PBEsol run on rhombohedral lanthanum cobalt oxide, Fe on the Co site (Fe_Co), 1/8 substitution (remark: doubtful) finished: DOS within ~0.4 eV of EF = 0.547 states/eV per atom, spin polarization near EF = -45.20 %
LDA run on Al2 Ga1 O6 Sc1 (space group Imm2), N on the O site (N_O) (next to 2 Al and 1 Sc), 1/24 substitution finished: calculated max. energy gap near EF = 1.077 eV, calculated energy separation between the highest filled and lowest empty states = 1.077 eV
PBEsol run on C1 N2 Ti2 V1 (space group Immm), (0 1 0) surface, slab thickness = 6.2 Å finished: vacuum work function = 3.45 eV
HSE06 run on ordered Hf0.5Zr0.25Ti0.25O2 (space group P-42m) (remark: doubtful: it includes the strain energy of another functional's geometry) finished: mixing energy relative to HfZrO4 and HfTiO4 in the Pban structure = -9.220 meV atom⁻¹
r²SCAN run on orthorhombic tungsten semicarbide, (0 0 1) surface, slab thickness = 5.2 Å finished: vacuum work function = 3.99 eV; vs measured: W2C (phase not stated): work function 4.58 eV (Richardson constant 190 A/cm2K2)
PBE run on Ba2FeNbO6 (space group P4/mmm) finished: lattice parameter along the a axis = 4.032 angstrom, lattice parameter c = 8.415 angstrom
GFN1-xTB (tight binding) run on Ga2Al2AsP3 (space group Fmm2) finished: isotropic shear modulus μ (Hill approximation) = 35.03 GPa, VRH-averaged elastic modulus E = 88.34 GPa, mixing energy relative to GaAlAs2 and GaAlP2 in the P-4m2 structure = -20.66 meV atom⁻¹, VRH Poisson's ratio = 0.261, empirically estimated Vickers hardness = 5.289 GPa, polycrystalline longitudinal sound velocity = 5.639 km/s
PBE run on ordered Ba0.5Sr0.5TiO3 (space group Amm2) finished: formation energy from the elements = -3.12 eV/atom
PBE run on Cu1 Ta1 (space group R-3m), (11-20) surface, slab thickness = 7.0 Å finished: vacuum work function = 3.69 eV
MACE-MPA-0 (machine-learned potential) run on In1 K1 Te2 (space group I4/mcm), (1 0 1) surface, slab thickness = 11.1 Å finished: surface energy σ = 0.28 J/m^2
LDA (VWN) run on Bi1 S1 Sb1 Te2 (space group R3m), two-dimensional crystal, 1-layer-thick film finished: calculated minimum direct band gap = 1.085 eV
PBEsol run on Nb1 Ta2 W3 (space group Pm) finished: DOS within ~0.4 eV of EF = 0.683 states/eV per atom
LDA run on Bi1 Mg1 (space group P-6m2), (11-20) surface, slab thickness = 3.6 Å finished: DOS within ~0.2 eV of EF = 0.427 states/eV per atom
PBEsol run on iron(II) aluminate (FeAl2O4) (space group I41/amd), Ag on the Fe site (Ag_Fe), 1/4 substitution finished: net spin magnetic moment per cell = 4.012 Bohr magnetons, largest on-site spin moment = 3.688 Bohr magnetons
SevenNet-0 (machine-learned potential) run on AgInSeS (space group I212121) finished: formation energy from the elements = -0.43 eV/atom
WC run on CsAlBr4 (space group Pnma) finished: formation energy from the elements = -1.68 eV/atom